Relaxed structures from a DFT study of NH2 adsorbed on Pt(111), with a quarter layer of O in fcc hollows (2×2)

They can include metastable forms and reference structures, such as a clean host or a free molecule. Learned potentials proposed many of the starting structures, and made any amorphous part.

A slab (H2NO4Pt64), relaxed in r2SCAN+rVV10 with the first 32 atoms held:
71
Lattice="11.1024 0 0 -5.5512 9.615 0 0 0 25" pbc="T T F"
Pt 0 1.603 5
Pt 2.776 1.603 5
Pt 5.551 1.603 5
Pt 8.327 1.603 5
Pt -1.388 4.006 5
Pt 1.388 4.006 5
Pt 4.163 4.006 5
Pt 6.939 4.006 5
Pt -2.776 6.41 5
Pt 0 6.41 5
Pt 2.776 6.41 5
Pt 5.551 6.41 5
Pt -4.163 8.814 5
Pt -1.388 8.814 5
Pt 1.388 8.814 5
Pt 4.163 8.814 5
Pt 1.388 0.801 7.266
Pt 4.163 0.801 7.266
Pt 6.939 0.801 7.266
Pt 9.715 0.801 7.266
Pt 0 3.205 7.266
Pt 2.776 3.205 7.266
Pt 5.551 3.205 7.266
Pt 8.327 3.205 7.266
Pt -1.388 5.609 7.266
Pt 1.388 5.609 7.266
Pt 4.163 5.609 7.266
Pt 6.939 5.609 7.266
Pt -2.776 8.012 7.266
Pt 0 8.012 7.266
Pt 2.776 8.012 7.266
Pt 5.551 8.012 7.266
Pt -1.355 2.39 9.484
Pt 4.197 2.353 9.49
Pt -2.75 4.808 9.501
Pt 0.037 4.804 9.492
Pt 2.806 4.786 9.496
Pt 5.59 4.776 9.474
Pt -4.141 7.2 9.505
Pt 1.43 7.196 9.504
Pt -2.787 9.572 9.549
Pt 0.05 9.592 9.513
Pt 2.859 9.585 9.537
Pt 1.423 2.383 9.615
Pt 6.984 2.377 9.608
Pt -1.346 7.207 9.621
Pt 4.179 7.196 9.615
Pt 5.547 9.578 9.559
Pt -1.341 4.014 11.729
Pt 4.206 3.95 11.729
Pt 5.515 6.353 11.736
Pt 1.576 8.802 11.748
Pt 0.062 1.635 11.799
Pt 8.338 1.643 11.821
Pt 6.983 3.947 11.848
Pt 1.421 3.954 11.843
Pt 0.006 6.447 11.85
Pt 2.873 6.373 11.849
Pt -4.095 8.853 11.804
Pt 2.786 1.642 11.863
Pt 5.676 1.609 11.859
Pt -2.68 6.446 11.857
Pt -1.303 8.76 11.854
Pt 4.151 8.57 12.518
O 4.24 0.797 13.001
O 9.737 0.905 13.046
O 1.415 5.595 13.013
O 6.97 5.621 12.981
N 5.951 8.601 13.543
H 6.179 7.762 14.067
H -5.137 9.415 14.154

A slab (H2NO4Pt64), relaxed in rev-vdW-DF2 with the first 32 atoms held:
71
Lattice="11.1835 0 0 -5.5917 9.6852 0 0 0 25.1825" pbc="T T F"
Pt 0 1.615 5.036
Pt 2.796 1.615 5.036
Pt 5.591 1.615 5.036
Pt 8.388 1.615 5.036
Pt -1.398 4.035 5.036
Pt 1.398 4.035 5.036
Pt 4.193 4.035 5.036
Pt 6.99 4.035 5.036
Pt -2.796 6.457 5.036
Pt 0 6.457 5.036
Pt 2.796 6.457 5.036
Pt 5.592 6.457 5.036
Pt -4.193 8.878 5.036
Pt -1.398 8.878 5.036
Pt 1.398 8.878 5.036
Pt 4.193 8.878 5.036
Pt 1.398 0.807 7.319
Pt 4.193 0.807 7.319
Pt 6.99 0.807 7.319
Pt 9.786 0.807 7.319
Pt 0 3.228 7.319
Pt 2.796 3.228 7.319
Pt 5.592 3.228 7.319
Pt 8.388 3.228 7.319
Pt -1.398 5.65 7.319
Pt 1.398 5.65 7.319
Pt 4.193 5.65 7.319
Pt 6.99 5.65 7.319
Pt -2.796 8.07 7.319
Pt 0 8.07 7.319
Pt 2.796 8.07 7.319
Pt 5.592 8.07 7.319
Pt 5.624 4.814 9.54
Pt -1.371 2.411 9.551
Pt 4.221 2.374 9.557
Pt -2.776 4.845 9.569
Pt 0.031 4.842 9.56
Pt 2.821 4.825 9.564
Pt -4.176 7.256 9.571
Pt 1.434 7.251 9.571
Pt -2.809 9.647 9.616
Pt 0.045 9.664 9.581
Pt 2.873 9.661 9.603
Pt 5.583 9.653 9.627
Pt 1.429 2.404 9.681
Pt 7.026 2.398 9.676
Pt -1.363 7.262 9.689
Pt 4.203 7.253 9.682
Pt -1.36 4.048 11.81
Pt 4.228 3.982 11.811
Pt 5.551 6.396 11.816
Pt 1.579 8.869 11.829
Pt 5.704 1.622 11.94
Pt 0.056 1.657 11.88
Pt 2.8 1.656 11.943
Pt 8.386 1.661 11.901
Pt 1.425 3.987 11.924
Pt 7.024 3.979 11.929
Pt 2.885 6.421 11.931
Pt -2.707 6.493 11.938
Pt 0 6.497 11.932
Pt -1.32 8.827 11.935
Pt -4.131 8.918 11.884
Pt 4.192 8.645 12.56
O 4.262 0.803 13.098
O 9.797 0.918 13.132
O 1.417 5.638 13.109
O 7.016 5.663 13.079
N 5.984 8.672 13.629
H 6.204 7.826 14.164
H -5.193 9.495 14.244

A slab (H2NO4Pt64), relaxed in vdW-DF2 with the first 32 atoms held:
71
Lattice="11.6431 0 0 -5.8215 10.0832 0 0 0 26.2175" pbc="T T F"
Pt 0 1.681 5.243
Pt 2.911 1.681 5.243
Pt 5.821 1.681 5.243
Pt 8.732 1.681 5.243
Pt -1.456 4.201 5.243
Pt 1.456 4.201 5.243
Pt 4.366 4.201 5.243
Pt 7.277 4.201 5.243
Pt -2.911 6.722 5.243
Pt 0 6.722 5.243
Pt 2.911 6.722 5.243
Pt 5.821 6.722 5.243
Pt -4.366 9.243 5.243
Pt -1.456 9.243 5.243
Pt 1.456 9.243 5.243
Pt 4.366 9.243 5.243
Pt 1.456 0.84 7.62
Pt 4.366 0.84 7.62
Pt 7.277 0.84 7.62
Pt 10.188 0.84 7.62
Pt 0 3.361 7.62
Pt 2.911 3.361 7.62
Pt 5.821 3.361 7.62
Pt 8.732 3.361 7.62
Pt -1.456 5.882 7.62
Pt 1.456 5.882 7.62
Pt 4.366 5.882 7.62
Pt 7.277 5.882 7.62
Pt -2.911 8.402 7.62
Pt 0 8.402 7.62
Pt 2.911 8.402 7.62
Pt 5.821 8.402 7.62
Pt 4.398 2.448 9.947
Pt -1.422 2.51 9.94
Pt 5.866 5.002 9.927
Pt 0.038 5.049 9.952
Pt 2.937 5.017 9.959
Pt -2.889 5.057 9.959
Pt 1.505 7.549 9.976
Pt -4.347 7.561 9.973
Pt -2.933 10.039 10.036
Pt 5.82 10.045 10.017
Pt 0.059 10.06 9.983
Pt 3.006 10.056 9.99
Pt 1.493 2.502 10.073
Pt 7.336 2.488 10.072
Pt -1.401 7.574 10.078
Pt 4.374 7.551 10.07
Pt 4.414 4.12 12.283
Pt -1.409 4.23 12.284
Pt 5.746 6.661 12.275
Pt 1.743 9.229 12.328
Pt 0.083 1.717 12.362
Pt 8.738 1.73 12.435
Pt -4.254 9.333 12.396
Pt 6.002 1.707 12.457
Pt 2.889 1.776 12.515
Pt 1.465 4.116 12.451
Pt 7.344 4.108 12.456
Pt 3.053 6.665 12.472
Pt -2.77 6.809 12.461
Pt -0.014 6.809 12.465
Pt -1.344 9.179 12.454
Pt 4.345 8.926 13.242
O 4.463 0.86 13.533
O 7.314 5.914 13.482
O 10.238 0.908 13.589
O 1.472 5.871 13.555
N 6.268 9.025 14.18
H 6.535 8.19 14.697
H -5.355 9.829 14.808

A slab (H2NO4Pt64), relaxed in RPBE with the first 32 atoms held:
71
Lattice="11.2922 0 0 -5.6461 9.7794 0 0 0 25.4275" pbc="T T F"
Pt 0 1.63 5.085
Pt 2.824 1.63 5.085
Pt 5.646 1.63 5.085
Pt 8.469 1.63 5.085
Pt -1.412 4.074 5.085
Pt 1.412 4.074 5.085
Pt 4.234 4.074 5.085
Pt 7.058 4.074 5.085
Pt -2.824 6.52 5.085
Pt 0 6.52 5.085
Pt 2.823 6.52 5.085
Pt 5.646 6.52 5.085
Pt -4.234 8.965 5.085
Pt -1.412 8.965 5.085
Pt 1.412 8.965 5.085
Pt 4.234 8.965 5.085
Pt 1.412 0.815 7.39
Pt 4.234 0.815 7.39
Pt 7.058 0.815 7.39
Pt 9.881 0.815 7.39
Pt 0 3.26 7.39
Pt 2.823 3.26 7.39
Pt 5.646 3.26 7.39
Pt 8.469 3.26 7.39
Pt -1.412 5.705 7.39
Pt 1.412 5.705 7.39
Pt 4.234 5.705 7.39
Pt 7.058 5.705 7.39
Pt -2.824 8.149 7.39
Pt 0 8.149 7.39
Pt 2.823 8.149 7.39
Pt 5.646 8.149 7.39
Pt -1.381 2.432 9.64
Pt 4.265 2.395 9.646
Pt 0.035 4.89 9.649
Pt 5.682 4.862 9.63
Pt -2.801 4.893 9.656
Pt 2.85 4.873 9.655
Pt -4.217 7.328 9.666
Pt 1.453 7.322 9.664
Pt -2.84 9.737 9.715
Pt 5.641 9.747 9.717
Pt 0.048 9.756 9.674
Pt 2.905 9.752 9.69
Pt 1.447 2.428 9.783
Pt 7.098 2.419 9.775
Pt -1.372 7.335 9.79
Pt 4.249 7.322 9.785
Pt 4.274 4.018 11.917
Pt -1.367 4.089 11.915
Pt 5.608 6.453 11.94
Pt 1.619 8.953 11.944
Pt 0.058 1.678 11.997
Pt 8.474 1.676 12.021
Pt 1.446 4.029 12.043
Pt 7.098 4.014 12.044
Pt -4.169 9.011 12.011
Pt 5.768 1.635 12.059
Pt 2.833 1.675 12.065
Pt 2.924 6.486 12.06
Pt -2.727 6.554 12.056
Pt 0.006 6.562 12.053
Pt -1.328 8.912 12.058
Pt 4.243 8.723 12.727
O 4.313 0.811 13.223
O 1.436 5.694 13.236
O 7.097 5.707 13.201
O 9.895 0.933 13.263
N 6.059 8.764 13.78
H 6.286 7.924 14.312
H -5.219 9.581 14.397
